DFT results

According to HSE06, N(O) in O₆RuScSr₂ (R-3) (1 in 18) (remark: not the ground state; doubtful: the cell isn't fully relaxed) has a computed widest gap near the Fermi level of 1.559 eV, a computed gap between filled and empty levels of 1.559 eV, a net spin moment of the cell of 6 μB and a largest spin moment on one atom of 1.833 μB.